First-principles data

ordered BiTe0.5Se0.5(11-20) slab in R-3m, 4.7 Å slab | PBEsol | ionization energy: 4.48 eV
GeCrTe3 in R-3, free-standing 2D crystal, 1L | r²SCAN+D3(BJ) | ionization energy: 5.13 eV
ordered Sc0.6In0.4N, (100) thin film, film thickness ~9 Å, {211}-oriented with respect to the parent cubic axes, Al in place of the outermost Sc | PBE | ionization energy: 4.55 eV
thortveitite-type indium germanate(110) slab, 10.6 Å slab | optB88-vdW | ionization energy: 7.73 eV
In3Ga3Sb2As4(010) slab in Cm, 6.4 Å slab | r2SCAN | ionization energy: 4.76 eV
silica(010) slab in Pna21, 10.6 Å slab | r2SCAN | ionization energy: 8.35 eV; vs observed: SiO2 (amorphous): ionisation energy = 9.4 eV
barium tritelluride(100) slab in P-421m, 15.8 Å slab | HSE06 (remark: doubtful: the k-mesh, or the interpolation on it, may be too coarse) | ionization energy: 5.37 eV
aluminum arsenide, (110) thin film, thickness: approx. 14 Å | LDA | ionization energy: 5.40 eV
ordered Cd0.5Hg0.5Te(11-20) slab in P3m1, 4.7 Å slab | PW91 | ionization energy: 5.43 eV
ScAgS2(11-20) slab in R3m, 3.7 Å slab | HSE06 | ionization energy: 6.43 eV
indium antimonide, (110) thin film, ≈9 Å thick, Sb → As substitution at the outermost Sb sites | PBE | ionization energy: 4.75 eV
ScZnAlO4(11-20) slab in R3m, 4.8 Å slab | LDA | ionization energy: 6.01 eV
ordered TiSe1.5S0.5, free-standing 2D crystal | PBEsol (remark: doubtful) | ionization energy: 6.21 eV
palladium disulfide(010) slab in Pbca, 5.6 Å slab | LDA | ionization energy: 5.72 eV
ordered InSbSe0.5Te2.5(010) slab in Cm, 6.4 Å slab | PBE | ionization energy: 5.03 eV
lithium hydroxide in P4/nmm, free-standing 2D crystal, 2 layers thick | HSE06@PBE | ionization energy: 6.45 eV
Sn7ZnO8 in Cm, free-standing 2D crystal, 2 layers thick | PBE+D3(BJ) (remark: doubtful) | ionization energy: 4.81 eV
ZB indium phosphide(110) slab, 8.3 Å slab | PBEsol | ionization energy: 5.23 eV; vs observed: ionisation energy = 5.69 eV (zincblende, (110) face, 300 K, photoemission)
CdTeMoO6 in P-421m, free-standing 2D crystal, 1L | WC | ionization energy: 7.95 eV
C2/c clinoferrosilite (ferrous metasilicate), (001) surface, 9.9 Å slab | LDA | ionization energy: 5.30 eV
HfSSe in C2/m, free-standing 2D crystal, 1L | PBE | ionization energy: 5.91 eV
lithium thiogallate(110) slab in I-42d, 6.0 Å slab | optB88-vdW | ionization energy: 6.21 eV
Al6As5P(010) slab in Cm, 12.1 Å slab | PBE | ionization energy: 5.37 eV
ZnGeN2 in R3m, (11-20) surface, 8.0 Å film | LDA | ionization energy: 5.78 eV
indium monoselenide in R3m, free-standing 2D crystal, 2 layers thick | PBEsol+D3 | ionization energy: 5.62 eV
Cd2HgSSe2(100) slab in Imm2, 4.3 Å slab | r2SCAN | ionization energy: 5.83 eV
GaAl2P3(11-20) slab in P3m1, 3.9 Å slab | AM05 | ionization energy: 5.69 eV
matlockite-type BaFI in P4/nmm, (100) surface, 6.9 Å film | PBE+D3(BJ) | ionization energy: 4.79 eV
ordered Sn0.5Ge0.5S in Pmc21, free-standing 2D crystal, 4 layers thick | PBE (remark: doubtful) | ionization energy: 3.58 eV
zinc tin antimonide, (110) thin film, ≈9 Å thick, Sb → As substitution at the outermost Sb sites | HSE06@PBE | ionization energy: 4.99 eV
ZnTe in P6422, (10-10) surface, 9.9 Å film | PBEsol | ionization energy: 4.83 eV; vs observed: ZnTe (cubic): ionisation energy = 5.76 eV (298 K, photoelectric threshold)
Na3BiO4(100) slab in I-42m, 13.1 Å slab | PBE | ionization energy: 5.85 eV